PBEsol predicts that NaNbS2 in P63/mmc (+1.5% biaxial strain in the (10-10) plane) has a hole effective mass (harmonic mean over directions) of 0.659 mₑ, a strain energy E_s of 4.078 meV/atom and an avg. in-plane stress (+ = tension) of 2.403 GPa.